r²SCAN+SOC predicts that a Ti₂NbCN₂(110) slab (I4mm) (10.7 Å film) has a mean density of states in a window of roughly ±0.2 eV centred on EF of 0.361 states/eV per atom.

HISS predicts that a Br-on-At substitution (site 1 of 4) in CdAt₃ (C2) (1 in 24) has a calculated largest Eg near the Fermi energy of 2.610 eV and a calculated highest occupied to lowest unoccupied eigenvalue gap of 2.610 eV.